We ran PBEsol on Ca2La4Sn2CN [#139] and found that its transverse wave speed c_T in a polycrystalline solid is 2.842 km/s and its Debye characteristic temperature from elastic data is 317.5 K.
When Ta6Mn4CoPd [#139] is calculated with PBEsol, the transverse wave speed c_T in a polycrystalline solid is 2.196 km/s and the Debye characteristic temperature from elastic data is 303.5 K.
We ran PBEsol on In3Al2As3P2 [#160] and found that its transverse wave speed c_T in a polycrystalline solid is 2.678 km/s and its Debye characteristic temperature from elastic data is 304.5 K.
When CaAgI2Br [#5] is calculated with HSE06, the transverse wave speed c_T in a polycrystalline solid is 1.160 km/s and the Debye characteristic temperature from elastic data is 119.4 K.
When Fe3Ti2Si [#164] is calculated with PET-OMAD-S (machine-learned potential), the transverse wave speed c_T in a polycrystalline solid is 4.126 km/s and the Debye characteristic temperature from elastic data is 604.0 K.
When RuRh2Zn [#65] is calculated with PBEsol, the transverse wave speed c_T in a polycrystalline solid is 3.034 km/s and the Debye characteristic temperature from elastic data is 425.6 K.
We ran PBEsol on TaAlSn [#74] and found that its transverse wave speed c_T in a polycrystalline solid is 2.453 km/s and its Debye characteristic temperature from elastic data is 289.7 K.
When ordered LaSb0.25As0.75 [#221] is calculated with LDA, the transverse wave speed c_T in a polycrystalline solid is 2.502 km/s and the Debye characteristic temperature from elastic data is 269.0 K.
We ran PBEsol on Ba2CN2I2 [#12] and found that its transverse wave speed c_T in a polycrystalline solid is 1.395 km/s and its Debye characteristic temperature from elastic data is 152.9 K.
We ran PET-OMAD-S (machine-learned potential) on MgCdSi2P4 [#82] and found that its transverse wave speed c_T in a polycrystalline solid is 3.033 km/s and its Debye characteristic temperature from elastic data is 368.3 K.
We ran PET-OMAD-S (machine-learned potential) on Mo3C2P [R32] and found that its transverse wave speed c_T in a polycrystalline solid is 4.499 km/s and its Debye characteristic temperature from elastic data is 658.2 K.
We ran PBEsol on zinc tantalate [#5] and found that its transverse wave speed c_T in a polycrystalline solid is 2.630 km/s and its Debye characteristic temperature from elastic data is 377.8 K.
We ran MACE-MPA-0 (machine-learned potential) on Ba4SnGe3O12 [#1] and found that its transverse wave speed c_T in a polycrystalline solid is 2.089 km/s and its Debye characteristic temperature from elastic data is 264.4 K.
When Sr2Mg2Ag4Al3In [#8] is calculated with PET-MAD-S 1.6 (machine-learned potential), the transverse wave speed c_T in a polycrystalline solid is 2.263 km/s and the Debye characteristic temperature from elastic data is 264.1 K.
We ran LDA on MgBe3O4 [#8] and found that its transverse wave speed c_T in a polycrystalline solid is 5.395 km/s and its Debye characteristic temperature from elastic data is 900.6 K.
We ran PBEsol on CdZn2HgSeTe3 [#8] and found that its transverse wave speed c_T in a polycrystalline solid is 1.700 km/s and its Debye characteristic temperature from elastic data is 183.7 K.